r2SCAN run on HfN (Fm-3m), bound Ar–vacancy pair, with the vacancy on the Hf site,, Ar next to 6 N and 12 Hf finished: d_min(Ar-N) = 2.50 angstrom, d_min(Ar-Hf) = 3.15 angstrom, Ar offset from the closest perfect-lattice Hf position (a vacancy) = 0.00 angstrom